Simulation summary

CaCoLa<sub>2</sub>O<sub>6</sub> (P2<sub>1</sub>/c), double counting: following, bands: pbesol, kelvin: 600, wavelength: 633 by PBEsol+DMFT at 600 K with no U on the anions → E<sub>g</sub> (paramagnetic, DMFT optics) 0.4 eV, DMFT-calculated reflectivity R at λ = 633 nm 21 %, α(633 nm) from DMFT 6.4 per μm, optical absorption edge of the insulator at α = 5 μm⁻¹ from dynamical mean-field theory 1.3 eV, solar absorptance α<sub>s</sub> of the 200 nm insulating film (DMFT) 71 %